Relaxed structures from a DFT study of interstitial Cu at the In core of the perfect 60° dislocation in InP (F-43m)

They can include metastable forms and reference structures, such as a clean host or a free molecule. Learned potentials proposed many of the starting structures, and made any amorphous part.

The defect in the dipole's cell (CuIn288P288, charge +1), relaxed in r2SCAN:
577
Lattice="19.6787 -20.5315 -0.9592 23.5939 20.5315 0.4259 0 0 16.707" pbc="T T T"
P 23.928 -3.839 -0.057
In 19.047 -2.964 -0.063
P 16.707 -3.87 0.044
In 26.336 -2.982 -0.049
P 21.708 -7.246 0.129
P 29.084 -7.183 0.142
In 24.113 -6.399 0.096
P 31.566 -3.563 0.101
P 21.508 -17.523 0.213
In 23.97 -16.647 0.207
P 24.133 -14.081 0.228
In 26.58 -13.249 0.232
P 26.638 -10.662 0.196
In 21.777 -9.805 0.205
In 29.073 -9.799 0.221
In 16.905 -6.406 0.212
In 31.509 -6.225 0.199
P 11.415 -0.618 0.241
In 16.815 -16.664 0.283
P 16.949 -14.113 0.345
In 19.348 -13.227 0.269
P 19.377 -10.673 0.266
In 14.623 -9.83 0.405
P 14.548 -7.304 0.415
In 34.185 -2.899 0.422
P 12.241 -10.693 0.542
In 12.057 -3.07 0.461
In 9.822 -6.6 0.648
P 42.146 -0.463 0.597
In 37.47 0.446 0.618
P 35.002 -0.417 0.716
P 7.407 -7.316 0.775
P 9.798 -4.114 0.808
P 38.006 2.961 0.785
In 5.352 -2.923 0.938
In 35.858 7.328 0.905
In 33.432 4.074 0.967
P 33.445 6.576 0.999
P 6.035 -0.439 1.147
In 1.325 0.475 1.113
P 31.088 3.173 1.062
In 31.01 10.703 1.118
In 8.568 0.396 1.168
P 9.208 2.909 1.197
In 28.651 7.369 1.186
P 28.615 9.89 1.215
In 11.791 3.615 1.28
P 11.769 6.263 1.258
P 26.306 6.433 1.309
In 14.183 7.216 1.323
P 14.203 9.834 1.26
P 21.482 9.82 1.346
In 16.638 10.68 1.326
In 23.878 10.701 1.312
P 16.718 13.269 1.328
In 26.34 14.161 1.304
P 16.851 2.964 1.445
In 26.435 3.89 1.365
P 19.11 6.398 1.384
In 21.513 7.259 1.373
P 23.946 13.257 1.351
In 19.168 14.093 1.373
P 19.398 16.656 1.445
P 26.539 16.709 1.4
In 21.858 17.55 1.445
P 14.916 -0.547 1.468
P 24.099 2.967 1.472
In 19.256 3.833 1.474
In 17.256 0.413 1.633
P 22.155 -0.455 1.724
P 29.313 -0.415 1.72
In 24.516 0.435 1.713
P 20.277 -3.84 2.046
In 22.657 -2.98 2.006
In 31.41 0.858 2.049
P 27.672 -3.798 2.074
In 15.496 -2.994 2.114
In 30.11 -2.893 2.128
P 25.369 -7.236 2.196
In 20.485 -6.39 2.211
In 27.79 -6.377 2.214
In 20.357 -16.648 2.31
In 22.94 -13.222 2.317
P 22.988 -10.657 2.294
P 30.272 -10.717 2.322
In 25.41 -9.81 2.277
P 18.106 -7.264 2.3
P 32.724 -7.156 2.309
P 17.935 -17.563 2.357
P 20.521 -14.091 2.351
In 15.808 -13.218 2.444
In 18.189 -9.809 2.359
P 15.806 -10.683 2.48
In 13.359 -6.465 2.517
In 35.195 -6.387 2.458
P 13.217 -3.947 2.527
P 35.385 -3.804 2.512
In 11.046 -9.891 2.648
In 37.903 -2.988 2.573
P 11.011 -7.387 2.718
P 38.559 -0.478 2.699
In 41.016 0.44 2.684
In 34.039 0.685 2.843
In 6.281 -6.43 2.882
In 8.769 -3.162 2.924
In 36.953 3.938 2.883
P 6.367 -3.897 3.008
P 34.563 3.165 3.014
P 37.014 6.46 2.97
In 32.258 7.382 3.112
P 2.446 -0.421 3.198
In 4.916 0.473 3.231
In 29.915 4.054 3.171
P 32.219 9.892 3.183
P 9.519 -0.722 3.287
P 5.473 3.004 3.253
In 7.985 3.806 3.281
P 8.099 6.392 3.285
P 29.87 6.561 3.252
In 10.565 7.192 3.334
In 12.998 10.748 3.334
In 27.439 10.738 3.316
In 13.552 0.267 3.431
P 13.132 2.849 3.391
P 15.446 6.378 3.427
In 25.107 7.291 3.402
P 17.855 9.82 3.42
P 25.064 9.84 3.394
In 20.276 10.671 3.435
P 27.477 13.273 3.38
In 22.775 14.119 3.447
P 27.645 3.019 3.452
In 15.547 3.79 3.502
In 22.888 3.85 3.548
P 22.731 6.404 3.464
In 17.867 7.242 3.463
P 20.359 13.237 3.458
P 23.004 16.675 3.526
In 25.427 17.598 3.5
P 20.51 2.976 3.582
P 25.751 -0.465 3.837
P 18.537 -0.448 3.765
In 20.907 0.433 3.777
In 28.064 0.506 3.768
P 23.927 -3.839 4.12
In 19.047 -2.964 4.114
In 26.336 -2.984 4.126
P 16.707 -3.87 4.221
P 21.708 -7.246 4.305
P 29.085 -7.183 4.319
In 24.112 -6.4 4.273
P 31.568 -3.563 4.275
P 21.513 -17.524 4.392
In 23.973 -16.647 4.385
P 24.134 -14.081 4.405
In 19.346 -13.228 4.444
In 26.581 -13.249 4.409
P 19.376 -10.673 4.443
P 26.638 -10.662 4.373
In 21.776 -9.806 4.381
In 29.073 -9.799 4.397
In 16.905 -6.406 4.389
In 31.51 -6.224 4.374
P 11.415 -0.619 4.419
In 16.81 -16.667 4.453
P 16.95 -14.115 4.519
In 14.623 -9.831 4.58
P 14.548 -7.305 4.591
In 12.057 -3.071 4.637
In 34.19 -2.892 4.591
P 12.243 -10.698 4.717
In 9.822 -6.601 4.824
P 42.136 -0.459 4.764
In 37.47 0.443 4.796
P 7.409 -7.325 4.949
P 34.998 -0.414 4.88
P 9.797 -4.115 4.984
P 38.003 2.963 4.951
In 5.351 -2.921 5.114
In 33.449 4.076 5.128
In 35.858 7.321 5.072
P 31.095 3.186 5.246
P 33.444 6.578 5.185
P 6.037 -0.438 5.323
In 8.569 0.397 5.345
In 1.318 0.475 5.287
In 31.016 10.691 5.29
P 9.207 2.91 5.374
P 11.768 6.263 5.435
In 28.659 7.361 5.356
P 14.203 9.833 5.437
P 28.618 9.883 5.389
In 11.79 3.615 5.457
In 26.443 3.889 5.535
P 26.311 6.432 5.484
In 14.182 7.215 5.5
In 21.512 7.258 5.549
P 21.481 9.82 5.522
In 16.639 10.677 5.504
In 23.877 10.701 5.488
P 16.72 13.263 5.507
P 23.946 13.257 5.527
In 19.167 14.098 5.547
In 26.339 14.161 5.48
P 14.917 -0.547 5.645
P 16.85 2.964 5.622
P 24.105 2.969 5.647
P 19.109 6.399 5.561
P 19.396 16.662 5.616
P 26.538 16.709 5.577
In 21.856 17.553 5.62
In 19.255 3.833 5.65
In 17.256 0.413 5.81
P 22.154 -0.455 5.901
P 29.314 -0.414 5.893
In 24.515 0.436 5.889
P 20.277 -3.84 6.223
In 22.657 -2.98 6.182
In 31.413 0.861 6.202
P 27.672 -3.797 6.25
In 15.496 -2.994 6.29
In 30.11 -2.892 6.298
P 25.369 -7.236 6.373
In 20.485 -6.39 6.387
In 27.79 -6.377 6.389
P 17.936 -17.562 6.53
In 20.357 -16.648 6.486
P 20.522 -14.091 6.526
In 22.94 -13.221 6.494
P 22.988 -10.656 6.471
P 30.272 -10.717 6.498
In 18.189 -9.809 6.535
In 25.41 -9.81 6.454
P 18.106 -7.264 6.477
P 32.724 -7.156 6.485
In 15.808 -13.218 6.616
In 35.195 -6.388 6.632
P 15.806 -10.683 6.656
In 13.359 -6.465 6.693
P 13.217 -3.947 6.704
P 35.385 -3.807 6.684
In 37.903 -2.99 6.747
In 11.047 -9.891 6.82
P 11.012 -7.387 6.894
P 38.565 -0.481 6.875
In 41.019 0.44 6.858
In 34.038 0.681 7.003
In 36.953 3.937 7.045
In 6.28 -6.429 7.053
In 8.769 -3.162 7.101
P 37.014 6.459 7.143
P 6.367 -3.896 7.182
P 34.563 3.162 7.196
In 29.912 4.058 7.341
In 32.26 7.382 7.291
P 2.445 -0.42 7.37
In 4.915 0.474 7.405
P 5.472 3.004 7.433
P 29.87 6.564 7.433
P 32.219 9.892 7.363
P 9.519 -0.721 7.464
In 7.985 3.806 7.459
P 8.099 6.391 7.463
In 10.565 7.192 7.511
In 12.998 10.748 7.511
In 27.44 10.737 7.488
In 13.552 0.267 7.608
P 13.132 2.85 7.568
P 27.646 3.02 7.631
P 15.446 6.378 7.604
P 22.731 6.404 7.639
In 17.867 7.242 7.641
In 25.107 7.291 7.574
P 17.855 9.82 7.6
P 25.064 9.839 7.569
In 20.276 10.672 7.611
P 20.358 13.238 7.631
P 27.477 13.273 7.554
In 22.775 14.119 7.623
In 15.547 3.79 7.679
In 22.887 3.85 7.721
P 23.004 16.676 7.7
In 25.426 17.598 7.676
P 20.51 2.976 7.757
P 18.536 -0.448 7.942
In 28.063 0.507 7.937
P 25.751 -0.465 8.012
In 20.907 0.433 7.954
P 23.927 -3.839 8.296
In 19.047 -2.964 8.291
In 26.335 -2.983 8.301
In 24.113 -6.4 8.449
P 16.707 -3.87 8.397
P 31.566 -3.563 8.45
P 26.638 -10.662 8.549
P 21.708 -7.246 8.482
P 29.084 -7.183 8.495
In 31.509 -6.224 8.549
P 21.507 -17.523 8.573
In 16.814 -16.664 8.623
In 23.97 -16.647 8.564
P 24.133 -14.081 8.582
In 19.348 -13.227 8.619
In 26.58 -13.249 8.587
P 19.376 -10.673 8.619
In 21.777 -9.805 8.558
In 29.073 -9.799 8.574
In 16.905 -6.406 8.565
P 11.415 -0.618 8.595
P 16.95 -14.113 8.694
In 14.624 -9.83 8.755
P 14.549 -7.304 8.768
In 12.057 -3.07 8.814
In 34.187 -2.901 8.76
P 12.242 -10.693 8.893
P 42.146 -0.462 8.935
In 9.822 -6.6 9
P 35.011 -0.423 9.037
In 37.474 0.443 8.965
P 7.407 -7.316 9.124
P 38.007 2.961 9.115
P 9.798 -4.114 9.161
In 35.861 7.329 9.24
In 5.351 -2.923 9.29
In 33.437 4.077 9.287
P 31.086 3.2 9.435
P 33.449 6.578 9.37
P 6.035 -0.438 9.499
In 8.568 0.396 9.521
In 1.325 0.475 9.461
In 28.651 7.368 9.529
In 31.01 10.704 9.461
P 9.208 2.91 9.551
In 11.791 3.615 9.634
P 11.769 6.263 9.612
P 14.203 9.834 9.614
P 28.615 9.889 9.564
In 26.434 3.89 9.708
P 19.11 6.399 9.738
P 26.307 6.433 9.66
In 14.183 7.216 9.677
In 21.513 7.259 9.725
P 21.481 9.821 9.698
In 16.638 10.679 9.683
In 23.878 10.701 9.664
P 16.718 13.267 9.687
P 23.946 13.257 9.703
In 19.168 14.093 9.723
In 26.34 14.16 9.655
P 14.917 -0.546 9.822
P 16.851 2.964 9.798
P 24.099 2.967 9.822
In 19.256 3.833 9.827
P 19.398 16.657 9.787
P 26.539 16.709 9.752
In 21.858 17.55 9.796
In 17.257 0.414 9.987
P 22.155 -0.455 10.078
P 29.302 -0.418 10.07
In 24.515 0.436 10.065
P 20.277 -3.84 10.399
P 27.671 -3.797 10.427
In 22.657 -2.98 10.359
In 31.385 0.873 10.365
P 25.369 -7.236 10.549
In 15.497 -2.993 10.467
In 30.108 -2.894 10.473
P 22.987 -10.657 10.648
In 25.409 -9.811 10.631
In 20.485 -6.389 10.564
In 27.79 -6.377 10.566
P 17.919 -17.56 10.712
In 20.35 -16.647 10.667
P 20.518 -14.091 10.704
In 22.939 -13.222 10.671
P 30.272 -10.716 10.675
In 18.191 -9.807 10.711
P 18.107 -7.263 10.654
P 32.724 -7.153 10.662
In 15.815 -13.212 10.79
P 15.807 -10.679 10.833
In 35.194 -6.382 10.813
In 13.36 -6.463 10.869
P 13.217 -3.945 10.881
P 35.382 -3.791 10.865
In 37.909 -3.005 10.921
In 11.047 -9.887 10.997
P 38.594 -0.5 11.023
In 41.042 0.438 11.03
P 11.012 -7.384 11.071
In 34.009 0.645 11.138
In 6.28 -6.428 11.232
In 36.961 3.967 11.184
In 8.769 -3.162 11.277
P 37.015 6.479 11.319
P 6.367 -3.896 11.36
P 34.557 3.163 11.403
P 2.445 -0.421 11.548
In 29.886 4.074 11.519
In 32.245 7.406 11.455
P 32.215 9.911 11.534
P 9.519 -0.721 11.64
In 4.916 0.472 11.583
P 5.473 3.003 11.608
In 7.986 3.806 11.635
P 8.1 6.392 11.639
P 29.861 6.576 11.609
P 13.133 2.85 11.745
In 10.565 7.193 11.688
P 25.064 9.84 11.746
In 12.999 10.749 11.688
In 27.439 10.739 11.666
P 27.477 13.274 11.731
In 13.553 0.267 11.785
P 27.631 3.019 11.805
P 15.447 6.379 11.781
P 22.73 6.404 11.816
In 17.868 7.242 11.817
In 25.106 7.292 11.752
P 17.856 9.82 11.776
In 20.277 10.672 11.788
P 20.359 13.238 11.809
In 22.776 14.118 11.8
P 20.51 2.976 11.934
In 15.548 3.79 11.855
In 22.887 3.85 11.899
P 23.005 16.676 11.877
In 25.428 17.597 11.852
P 18.537 -0.448 12.118
In 20.908 0.434 12.131
In 28.059 0.508 12.12
P 25.749 -0.466 12.191
P 23.927 -3.84 12.473
In 19.048 -2.963 12.467
In 26.335 -2.984 12.479
In 24.112 -6.401 12.626
P 16.707 -3.868 12.574
P 31.561 -3.558 12.629
P 21.51 -17.524 12.746
In 23.972 -16.647 12.738
P 26.638 -10.661 12.726
In 21.774 -9.808 12.735
P 21.707 -7.248 12.659
P 29.084 -7.181 12.672
In 16.907 -6.404 12.742
In 31.51 -6.227 12.728
In 16.801 -16.671 12.811
P 24.133 -14.081 12.758
In 19.343 -13.232 12.798
In 26.581 -13.249 12.763
P 19.373 -10.677 12.796
In 29.073 -9.799 12.751
P 11.415 -0.618 12.772
P 16.938 -14.119 12.873
In 14.626 -9.826 12.933
P 14.549 -7.301 12.945
In 34.175 -2.905 12.948
In 12.057 -3.07 12.991
P 12.244 -10.687 13.07
P 42.143 -0.462 13.119
In 37.57 0.37 13.143
In 9.822 -6.6 13.178
P 35.027 -0.356 13.238
P 7.407 -7.316 13.303
P 9.798 -4.114 13.338
P 37.934 2.954 13.303
Cu 35.422 2.123 13.429
In 35.866 7.336 13.421
In 5.352 -2.923 13.467
In 33.364 4.159 13.487
P 33.438 6.638 13.539
In 1.325 0.474 13.641
P 31.054 3.207 13.604
In 31.01 10.703 13.643
P 6.036 -0.438 13.676
In 8.569 0.396 13.698
P 9.208 2.91 13.728
In 28.648 7.371 13.712
P 28.614 9.891 13.743
In 11.791 3.615 13.811
P 11.769 6.263 13.789
P 26.305 6.434 13.838
P 14.203 9.834 13.791
In 23.879 10.701 13.842
In 26.34 14.161 13.833
In 26.434 3.891 13.89
P 19.11 6.399 13.914
In 14.183 7.216 13.853
In 21.513 7.259 13.902
P 21.482 9.82 13.875
In 16.639 10.678 13.858
P 16.72 13.267 13.861
P 23.946 13.257 13.881
In 19.169 14.094 13.901
P 26.539 16.709 13.93
P 14.917 -0.546 13.998
P 16.851 2.964 13.975
P 24.099 2.968 14.001
In 19.256 3.833 14.004
P 19.398 16.659 13.969
In 21.86 17.55 13.973
P 29.311 -0.414 14.249
In 17.257 0.413 14.164
In 24.516 0.436 14.245
P 22.155 -0.455 14.255
In 22.657 -2.98 14.536
In 31.394 0.881 14.522
P 20.277 -3.839 14.576
P 27.672 -3.796 14.605
In 15.497 -2.993 14.644
P 25.369 -7.235 14.726
In 20.486 -6.389 14.741
In 27.791 -6.376 14.745
In 30.109 -2.892 14.661
In 20.351 -16.647 14.837
In 22.939 -13.222 14.847
P 22.987 -10.657 14.824
In 25.409 -9.81 14.807
P 18.107 -7.262 14.831
P 32.724 -7.153 14.84
P 17.922 -17.563 14.886
P 20.518 -14.091 14.881
P 30.273 -10.716 14.852
In 18.191 -9.806 14.889
In 15.817 -13.21 14.976
P 15.807 -10.677 15.01
In 13.36 -6.463 15.047
In 35.194 -6.38 14.984
P 35.383 -3.788 15.04
P 13.217 -3.945 15.058
In 37.912 -3.003 15.107
In 11.048 -9.888 15.177
P 11.012 -7.385 15.248
In 41.041 0.434 15.221
P 38.592 -0.499 15.256
In 6.28 -6.429 15.41
In 33.969 0.647 15.42
P 6.367 -3.896 15.537
In 8.769 -3.162 15.455
P 34.561 3.169 15.504
In 36.97 3.979 15.451
P 37.013 6.489 15.5
P 2.445 -0.421 15.727
In 29.889 4.071 15.718
In 32.244 7.407 15.654
P 32.215 9.912 15.719
P 9.519 -0.721 15.818
In 4.916 0.472 15.76
P 5.473 3.003 15.785
In 7.986 3.806 15.812
P 8.1 6.392 15.816
P 29.861 6.574 15.788
In 27.439 10.739 15.846
P 13.133 2.85 15.921
In 10.565 7.193 15.865
In 25.106 7.292 15.931
P 25.063 9.84 15.924
In 12.999 10.749 15.864
P 27.477 13.274 15.909
In 13.553 0.267 15.962
P 27.631 3.019 15.986
In 15.548 3.79 16.032
P 15.447 6.378 15.958
P 22.73 6.404 15.994
In 17.868 7.242 15.994
P 17.857 9.82 15.952
In 20.277 10.671 15.965
P 20.359 13.238 15.987
In 22.776 14.118 15.977
In 25.428 17.597 16.03
P 20.51 2.976 16.112
In 22.887 3.85 16.078
P 23.005 16.676 16.055
P 18.536 -0.448 16.295
In 20.907 0.433 16.308
In 28.068 0.51 16.304
P 25.755 -0.463 16.367
